First-principles data

Within rev-vdW-DF2, SiH2Cl2 adsorbed on Si-terminated CoSi2(111) precovered with 3.6 CO per nm² (1.12 nm² cell) is found to have an intra-adsorbate Cl–Si bond length of 2.06 Å and an intra-adsorbate Si–H bond length of 1.48 Å.